Calculated properties

At the HSE06 level, the point defect As_{Si} (site 3 of 3) in Ca2RhPt3Si4 (C222) (substitution level 1/12) shows a substitution energy of 0.4 eV. At the r2SCAN+SOC level, the point defect Se_{Te} in Nb5Te4 (I4/m) (substitution level 1/12) (remark: doubtful: it includes the strain energy of another functional's geometry) shows a substitution energy of -0.7 eV. According to optB86b-vdW, the point defect Pb_{Sn} in ZnSnAsSb (Cc) (substitution level 1/8) (remark: doubtful: it includes the strain energy of another functional's geometry) has a substitution energy of 0.6 eV. According to TM, the point defect La_{Ba} in BaPt2Zn2 (I4/mmm) (substitution level 1/5) (remark: doubtful: it includes the strain energy of another functional's geometry) has a substitution energy of -0.9 eV.